Computed values

* a-Al2O3 with F coverage of 7.2 nm⁻², C atom (bonded to H, 2 C and Pt, and to Al of the surface) of intact adsorbed Pt(MeCp)Me3, 0.90 nm⁻² coverage: r2SCAN on r2SCAN+rVV10 geometries (remark: one small patch, and a learned potential made the glass; the surface is metastable, as it has a lower form) atoms-in-molecules (AIM) charge on C in the ground state -0.42 e, final-state Bader charge of C, including the core-hole charge -1.33 e, screening electrons gained by the adsorbate with the core hole (Bader count, which overstates charge transfer) 0.09